First-principles data

We ran RPBE//r2SCAN+rVV10 on the reaction O-SiCl3* + H → O-SiCl2* + HCl (ligand's removal by a hydrogen atom; following O-H* + SiCl4 → O-SiCl3* + HCl; the grafted Si is bonded to one O of the surface) on silanol-terminated SiO$_2$(101) in the α-cristobalite structure, α$_{OH}$ = 4.9 OH/nm² (single silanols only) (in-plane supercell area 1.63 nm²) (remark: not checked against measurements) and found that its activation barrier relative to the adsorbed state is 0.43 eV, its E$_{TS}$ relative to separated reactants is 0.50 eV, its reverse activation energy from the adsorbed products is 0.48 eV and its E$_a$,overall incl. desorption (largest energy increase from any state to a later one) is 0.50 eV.

We ran HSE06-D3(BJ)//r2SCAN+rVV10 on the etch step (*Si)(*SiH)2SiF + HF(g) + HF(g) → (*Si)(*SiH)SiF2 + *SiH2 + HF(g) (HF breaking the Si-Si chain bond, with a second HF as the proton's relay) on (110)-oriented silicon in which every top surface atom carries one H atom (A$_{cell}$ = 1.25 nm²) (remark: r2SCAN+rVV10 missed its lab check on barriers; a lower path may exist) and found that its activation barrier relative to the adsorbed reactants is 2.35 eV, its TS energy relative to isolated reactants is 1.69 eV and its reverse activation energy relative to the adsorbed products is 2.18 eV.